Simulation summary

MgCu2 (No. 194), neutral copper vacancy (site 1 of 2), 36-atom host supercell by hybrid DFT (HSE06) → electronic DOS in a window of about ±0.4 eV centered on the Fermi energy 0.301 states/eV per atom
Fe3Co5 (No. 156), gold-for-cobalt substitution (site 1 of 5), 20% Au doping by TASK → electronic DOS in a window of about ±0.4 eV centered on the Fermi energy 0.829 states/eV per atom, spin polarisation in the vicinity of the Fermi level -70.17 %, largest atomic spin magnetic moment 3.070 Bohr magnetons
Pb4Se3Te (Imm2), (100) surface, 9.3 Å film by PET-MAD-S 1.6 (machine-learned potential) → γ_surf 0.26 J/m2
Cs2PuO2Cl4 (No. 12), (0 0 1) slab, film 5.9 angstroms in thickness by PBEsol+SOC (remark: doubtful: differences from other cells or methods may come from unequal k-meshes, smearings or other settings) → largest atomic spin magnetic moment 1.848 Bohr magnetons, largest magnitude of the atomic orbital moment μL 1.630 Bohr magnetons
LiMnPO5 (P-1), Ge substituting for P, 1 in 4 by HSE12 → computed max. energy gap near EF 3.061 eV, computed electronic gap between occupied and empty levels 3.061 eV, total magnetization of the cell 1 Bohr magnetons, largest atomic spin magnetic moment 2.650 Bohr magnetons
hexagonal MgB2, carbon-for-boron substitution, 1 out of 48 by DFT (r2SCAN) → electronic DOS in a window of about ±0.4 eV centered on the Fermi energy 0.206 states/eV per atom
Sr2Rh3PtGa4 (No. 115), tin-for-gallium substitution (site 2 of 3), 1 out of 16 by hybrid DFT (HSE06) → electronic DOS in a window of about ±0.4 eV centered on the Fermi energy 0.316 states/eV per atom
1T-TaS2, chromium-for-tantalum substitution, 1 out of 9 by r2SCAN+rVV10 → lattice parameter a 3.374 angstrom, c lattice constant 5.934 angstrom, avg. dopant–NN distance (6 neighbors) 2.408 angstrom, relative change in mean atomic volume 0.235 %